First-principles data

Experiment gives Mn2SiO4 (Pnma) a bulk modulus of 129 GPa.
Q: What does r2SCAN+U give for tephroite (manganese orthosilicate)?
A: The pressure derivative of the band gap is 13.3 meV/GPa, the theoretical volume deformation potential of the band gap aV is -1.68 eV, the theoretical direct-gap volume deformation potential aV is -1.72 eV, the log-log slope of magnetic moment versus volume is 0.07 and the bulk modulus −V(∂P/∂V) is 127 GPa.

Task: estimate the r2SCAN+U result for MgVP2O7 (space group C2).
Answer: effective mass of electrons 0.59 m0